1. tetragonal Mg<sub>3</sub>Rh<sub>2</sub>Pd<sub>2</sub>Bi [P4/nmm, tetragonal]: r2SCAN meta-GGA formation energy -0.45 eV/atom
2. rhombohedral Y<sub>6</sub>CrO<sub>12</sub> [R-3, rhombohedral]: r2SCAN meta-GGA calculated least direct gap 1.02 eV